Crystal; Space group; Case; Method; Lattice constant a [angstrom]; Cell parameter along the b axis [angstrom]; c [angstrom]; Mean dopant-site bond length (CN = 4) [angstrom]; Atomic volume change ΔΩ/Ω_0 [%]
In6GaAs5Sb2; Cm; point defect Hf_{In} (site 1 of 6), 1-in-18 replacement; DFT-r2SCAN; 7.572; 4.363; 25.26; 2.712; 0.275